Computed values

Calculations on Ca2As in I4/mmm with r2SCAN+rVV10 yield an intraband plasma frequency of 0.60 eV, a root mean square (RMS) electron velocity on the Fermi surface of 1.28 ×10⁵ m/s, a bulk resistivity × electron mean free path of 206 ×10⁻¹⁶ Ω m², a ħω_p,min of 0.25 eV, a largest principal value of ω_p of 0.71 eV and a resistivity scaling figure of merit ρλ for the best axis of 150 ×10⁻¹⁶ Ω m².
With r2SCAN, we obtain for Rh3Zn2Si in Cmmm an intraband plasma frequency of 4.94 eV, a root mean square (RMS) electron velocity on the Fermi surface of 7.37 ×10⁵ m/s, a bulk resistivity × electron mean free path of 16.7 ×10⁻¹⁶ Ω m², a ħω_p,min of 4.76 eV, a largest principal value of ω_p of 5.10 eV and a resistivity scaling figure of merit ρλ for the best axis of 15.8 ×10⁻¹⁶ Ω m².
With r2SCAN, we obtain for NiBiAs in #31 an intraband plasma frequency of 4.98 eV, a root mean square (RMS) electron velocity on the Fermi surface of 6.36 ×10⁵ m/s, a bulk resistivity × electron mean free path of 13.3 ×10⁻¹⁶ Ω m², a ħω_p,min of 4.60 eV, a largest principal value of ω_p of 5.45 eV and a resistivity scaling figure of merit ρλ for the best axis of 11.3 ×10⁻¹⁶ Ω m².
With r2SCAN, we obtain for ScPtP in P-6m2 an intraband plasma frequency of 4.43 eV, a root mean square (RMS) electron velocity on the Fermi surface of 5.85 ×10⁵ m/s, a bulk resistivity × electron mean free path of 15.7 ×10⁻¹⁶ Ω m², a ħω_p,min of 4.26 eV, a largest principal value of ω_p of 4.75 eV and a resistivity scaling figure of merit ρλ for the best axis of 12.7 ×10⁻¹⁶ Ω m².